| crystal | symmetry | theory | bulk modulus B0 [GPa] |
|---|---|---|---|
| Sc3Sb2Se | C2/m, monoclinic | r2SCAN | 74 |
| Heusler LuPd2In | Fm-3m, cubic | r2SCAN | 124 |